At the r²SCAN+rVV10 level, the reaction 1/2 Br2(g) → Br(surface) on Br-covered InP(110) at a coverage of 8.2 Br atoms/nm², starting from the clean surface (surface area of 1.47 nm² per cell) (remark: this method missed its lab check on metals; a rebuilt layer, which a real surface needn't reach) shows a mean reaction energy (from zero up to this coverage) of -1.58 eV and a mean reaction energy (from 5.4 per nm² up to this coverage) of -1.22 eV.
According to HSE06//r²SCAN+rVV10, the reaction HF(g) → HF(surface, split or whole) on initially adsorbate-free monoclinic ZrO2(001) (restructured, HF uptake of 5.6 molecules nm⁻²) (surface area of 1.07 nm² per cell) (remark: not checked against measurements; a rebuilt layer, which a real surface needn't reach) has a mean reaction energy (from zero up to this coverage) of -1.82 eV and a mean reaction energy (from 2.8 per nm² up to this coverage) of -1.55 eV.
At the RPBE//r²SCAN+rVV10 level, the reaction NH2(surface) + HF(g) → F(surface) + NH3(g) on β-Si3N4(10-10) with 4.5 NH2 and 4.5 NH per nm², after replacing 0.8 NH2 per nm² by F (1.32 nm² cell) (remark: not checked against measurements) shows a mean reaction energy (from zero up to this coverage) of -1.20 eV.
At the r²SCAN+rVV10 level, the reaction S(g) → S(surface) on S adsorbed on clean Rh(111), coverage 4.0 nm⁻² (surface area of 0.75 nm² per cell) (remark: this method missed its lab check; r2SCAN+rVV10's magnetism here may be an artefact) shows a mean reaction energy (from zero up to this coverage) of -5.70 eV.
At the RPBE//r²SCAN+rVV10 level, the reaction 1/2 I2(g) → I(surface) on I-covered TiN(100) at a coverage of 2.8 I atoms/nm², starting from the clean surface (surface area of 0.71 nm² per cell) (remark: not checked against measurements) shows a mean reaction energy (from zero up to this coverage) of -1.32 eV and a mean reaction energy (from 1.4 per nm² up to this coverage) of -1.15 eV.
At the RPBE//r²SCAN+rVV10 level, the reaction 1/2 Cl2(g) → Cl(surface) on initially bare Au(111), after adsorbing 1.1 Cl per nm² (0.87 nm² cell) (remark: r2SCAN+rVV10 missed its lab check) shows a mean reaction energy (from zero up to this coverage) of -0.55 eV.
According to rev-vdW-DF2//r²SCAN+rVV10, the reaction O(surface) + Br2(g) → 2 Br(surface) + 1/2 O2(g) on initially clean anatase TiO2(001) after substitution of 5.5 O atoms per nm², each by 2 Br (surface area of 1.28 nm² per cell) (remark: not checked against measurements; a rebuilt layer, which a real surface needn't reach; the starting surface has a lower form) has a mean reaction energy (from zero up to this coverage) of 0.44 eV.
At the rev-vdW-DF2//r²SCAN+rVV10 level, the reaction HF(g) → HF(surface, split or whole) on initially adsorbate-free 4H-SiC(11-20) bearing 7.5 adsorbed HF per nm² (surface area of 1.07 nm² per cell) (remark: r2SCAN+rVV10 missed its lab check on metals) shows a mean reaction energy (from zero up to this coverage) of -3.80 eV and a mean reaction energy (from 3.7 per nm² up to this coverage) of -3.77 eV.